crystal	symmetry	system	theory	remark	result
HfO2	Pca21	La on Hf's site next to La on Hf's site, in its lowest form at each charge	HSE	the pair may not be bound; not checked against measurements	lowest principal value of the elastic dipole (positive if it expands the crystal) (charge -2, Fermi level at the valence band top) 32.9 eV; middle principal value of the elastic dipole (positive if it expands the crystal) (charge -2, Fermi level at the valence band top) 38.2 eV; highest principal value of the elastic dipole (positive if it expands the crystal) (charge -2, Fermi level at the valence band top) 52.6 eV
GeO2 glass	-	reaction Ge-O + CH3OH → Ge-OCH3 + H-O of one molecule with one Ge-O bond, site selected as typical, Ge–O distance 1.76 Å, first shell of 4 O for the attacked Ge and 2 Ge for the leaving O, Ge–O–Ge = 126°	PBE0-D3(BJ) on r²SCAN+rVV10 geometries	a learned potential made the glass	calculated gap of the cell at Γ (before the molecule comes) 5.71 eV; calculated gap of the cell at Γ (with the molecule beside it, before it reacts) 5.34 eV
4H-SiC	P63mc	vanadium (V, which isn't a vacancy) on Si's site next to interstitial F, 4H polytype, charge -2, spin 1, on the hexagonal site of Si, about Cs symmetry, nucleus: V with 1 F at 1.92 Å and 4 C at 2.03 to 2.09 Å, part of the defect and with the most spin	PBEsol on HSE06 geometries	transition-metal guests' couplings missed their lab check; the orbital term is left out, and may be large	isotropic ⁵¹V hyperfine coupling a -64.2 MHz; axial ⁵¹V hyperfine coupling b (A∥ = a + 2b) 9.07 MHz
the reaction CH2C(O)CHC(CH2)O* → CH2C(O)CHC(CH)O* + H* on Al/Ru-terminated RuAl(110)	-	-	rev-vdW-DF2	not checked against measurements	reaction energy (each species adsorbed separately) -0.18 eV
extra nickel atom in porous organosilicate glass (SiCOH) with a 2:3 methyl-to-Si ratio	-	q = +1, average of the lowest-energy sites of the cells	r²SCAN	this method missed its lab check; the glass is a bond-switching model	distance from Ni to its nearest atom 2.03 Å
amorphous indium gallium oxide with an atomic In:Ga ratio of 1:2	-	O atom (of a hydroxyl; neighbours Ga at 1.97 Å (which has 4 O), Ga at 1.98 Å (5 O), In at 2.42 Å (6 O); H at 0.998 Å; 1.0 Å from the defect) at interstitial H (charge -1; as a hydroxyl; nearest metals Ga at 2.3 Å, Ga at 2.5 Å, Ga at 2.5 Å, Ga at 2.6 Å and In at 3.0 Å)	r²SCAN	not checked against measurements; a learned potential made the glass; metals trap two of the electrons, and in HSE06 such forms are almost never as stable as charge +1; includes a lasting rearrangement of the glass; without the cell's charged background, about 0.2 eV higher per unit of positive charge; with the core hole its sign may differ	initial-state O 1s binding-energy shift (relative to its element's mean in the defect-free film) 1.63 eV; initial-state O 1s binding-energy shift (relative to the same atom without the defect) 1.08 eV
amorphous phase of In-Ga-Zn-O with 1:1:4 cation stoichiometry	-	H atom (neighbours Ga at 1.68 Å (which has 4 O), Zn at 1.71 Å (4 O), Zn at 2.20 Å (4 O); nearest O at 2.38 and 2.41 Å) at an O vacancy holding one H (charge 0; as H on metal; the missing O was bonded to 2 Ga and 2 Zn; nearest metals Ga at 1.8 Å, Zn at 1.8 Å, Zn at 2.5 Å, Ga at 2.6 Å and Zn at 3.3 Å)	r²SCAN	not checked against measurements; a learned potential made the glass; it may ionize in a larger cell; this form is never the stable one in HSE06	isotropic ¹H hyperfine coupling 10 MHz; principal ¹H hyperfine value (smallest in size) 8.8 MHz; principal ¹H hyperfine value (middle in size) 9.3 MHz; principal ¹H hyperfine value (largest in size) 11.8 MHz
amorphous indium zinc oxide with an atomic In:Zn ratio of 1:1	-	O atom (of those within 4 Å) whose 1s level changes most at interstitial H (charge -1)	LAK ΔSCF on r²SCAN geometries	not checked against measurements; a learned potential made the glass; without the cell's charged background, about 0.2 eV higher per unit of positive charge; some sites may ionize in a larger cell; some sites aren't minima in HSE06; some sites include a lasting rearrangement of the glass; most sites probably have a lower form	core-level O 1s binding-energy shift (relative to its element's mean in the defect-free film, mean over 29 sites) -0.35 eV; core-level O 1s binding-energy shift (relative to its element's mean in the defect-free film, lowest of 29 sites) -1.13 eV; core-level O 1s binding-energy shift (relative to its element's mean in the defect-free film, highest of 29 sites) 0.35 eV; core-level O 1s binding-energy shift (relative to its element's mean in the defect-free film, mean over the 4 sites where it's bonded to 2 In and 1 Zn) -0.54 eV; core-level O 1s binding-energy shift (relative to its element's mean in the defect-free film, mean over the 5 sites where it's bonded to 2 In and 2 Zn) -0.31 eV; core-level O 1s binding-energy shift (relative to its element's mean in the defect-free film, mean over the 6 sites where it's bonded to 3 In) -0.54 eV
the aqueous oxidation of the Si-H bond of Si(GeH3)(SiH3)2-H (a cluster model of SiGe) by H2O2	-	3 further explicit waters, etchant at 1 mol/L, multistep oxidation	ωB97M-V/SMD//B3LYP-D4	this method missed its lab check	Gibbs energy of the reactant complex relative to the separated reactants (25 °C) 30.6 kJ/mol; Gibbs energy of the intermediate relative to the separated reactants (adduct, 25 °C) 104.9 kJ/mol; Gibbs energy of the second transition state relative to the separated reactants (H-O forms, Si-H breaks and O-O breaks, 25 °C) 145.8 kJ/mol; Gibbs energy of the product complex relative to the separated reactants (25 °C) -377.8 kJ/mol
NH3-mediated hydrolytic cleavage of the Ge–H bond of GeH3-H in water	-	3 extra explicit H2O, [etchant] = 1 M, direct route, no adduct	LC-ωPBE-D3(BJ)/SMD//B3LYP-D4	this method missed its lab check; the change with temperature is unreliable; ωB97M-V's barriers for Ge and SiGe are far above those from measured etch rates	log10 of the Eyring rate per bond in s⁻¹ (80 °C, 1 mol/L of etchant) -10.6
interstitial H defect near the a-Al2O3/β-Ga2O3 interface with (-201) orientation	-	0.2 Å into the β-Ga2O3 from interface 1, bonded to 1 O at charge +1, bonded to 3 Al at charge -1	HSE	one site in one model; one charge is only metastable; its depth differs with its charge; this method missed its lab check	transition level above valence band of amorphous Al2O3 (+1/-1) 3.78 eV; transition level below conduction band of amorphous Al2O3 (+1/-1) 1.66 eV
GeO2-covered Ge(001)	-	Ge atom (bonded to 1 O at 1.78 Å and 3 Ge at 2.47 to 2.54 Å; 1.5 Å from the defect's centre; 1.2 Å into the Ge from the interface) at an O vacancy (charge 0; 0.1 Å into the amorphous GeO2 from the interface) in a stack	r²SCAN ΔSCF on HSE06 geometries	atoms' shifts narrowly missed their lab check; one small model of the interface	core-level Ge 2p binding-energy shift (relative to the mean line inside the Ge without the defect) 0.61 eV